compound, space group, case, method, remark, solution energy of Co relative to bulk Co and bulk B [eV]
hexagonal hafnium diboride, P6/mmm, Co_B defect, optB86b-vdW on r²SCAN geometries, not checked against measurements; may not be converged with the cell's size, 2.69